Calculated properties

According to r2SCAN+rVV10, the neutral S vacancy in InSiS$_{3}$ (space group P$\bar{3}$1m) (S-rich growth conditions) has a defect formation energy without geometry optimisation of 3.11 eV and a total moment difference (final − initial) of 0.0 Bohr magnetons.
According to r²SCAN, the neutral O vacancy in strontium titanate (space group P4mm) (1b position, fractional coordinates (0.5, 0.5, 0.02), oxygen-rich conditions) has a defect formation energy without geometry optimisation of 6.51 eV and a total moment difference (final − initial) of 0.0 Bohr magnetons.
At the r²SCAN level, the neutral P vacancy in chromium phosphide (space group Pnma) (P-rich growth conditions) shows a defect formation energy without geometry optimisation of 2.91 eV and a total moment difference (final − initial) of 0.4 Bohr magnetons.
At the r²SCAN level, the neutral Pd vacancy in L12 Pd$_{3}$Sn (space group Pm$\bar{3}$m) (Pd-rich growth conditions) shows a defect formation energy without geometry optimisation of 1.31 eV and a total moment difference (final − initial) of 0.0 Bohr magnetons.
At the r²SCAN level, the neutral Ti vacancy in Ba$_{7}$SrTi$_{8}$O$_{24}$ (space group I4mm) (Wyckoff 8c, x = 0.25, y = 0.25, z = 0.88, titanium-rich) shows a defect formation energy without geometry optimisation of 17.15 eV and a total moment difference (final − initial) of 2 Bohr magnetons.
According to r2SCAN+rVV10, the neutral Cu vacancy in CuSbAs$_{2}$ (space group I$\bar{4}$2d) (Cu-rich growth conditions) has a defect formation energy without geometry optimisation of 0.85 eV and a total moment difference (final − initial) of 0.0 Bohr magnetons.
According to r²SCAN, a neutral Ca vacancy in CaPd2Ge2 (space group I4/mmm) (Ca-rich) has a defect formation energy without geometry optimisation of 3.51 eV and a total moment difference (final − initial) of 0.0 Bohr magnetons.
According to r²SCAN, the neutral Pr vacancy in PrNiIn$_{4}$ (space group Cmcm) (Pr-rich growth conditions) has a defect formation energy without geometry optimisation of 3.10 eV and a net magnetic moment change without the 4f contribution of 0.0 Bohr magnetons.